initially bare InP(110), after adsorbing 5.4 Br per nm², 1.47 nm² cell / r2SCAN+rVV10 (remark: a rebuilt layer, which a real surface needn't reach; from a provisional projection) / pre-modification mean ICOHP of the back bonds to P that survive, at surface In that becomes bonded to 1 added Br -4.67 eV / mean ICOHP of the intact In–P back bonds after modification, for surface In bonded to 1 added Br -4.36 eV